Calculated properties

Compound, Space group, Functional, n-type doping limit below the conduction band minimum [eV], p-type pinning energy relative to the VBM [eV]
Ca2LaGeS4Cl3, Cmc2_1, "the study of doping limits (r2SCAN, against HSE06's band edges)", 1.12, 1.29
α-Sr2GeN2, -, "the study of doping limits (r2SCAN, against HSE06's band edges)", -0.91, -0.25